First-principles data

Cd6 S1 Te5 (C222) by DFT-LDA -> calculated band gap Eg 0.40 eV
Hg6 S2 Se1 Te3 (Cm) by Stillinger-Weber (force field) (remark: without LO-TO splitting) -> top zone-centre optical mode 325 cm-1
As1 Ga3 P2 (P3m1), +3% biaxial (0001) strain at constant perpendicular cell length by PBEsol+D3(BJ) -> calculated band gap Eg 0.80 eV
Mg1 S1 (P4_2/mnm) by mBJ -> calculated smallest direct gap 5.055 eV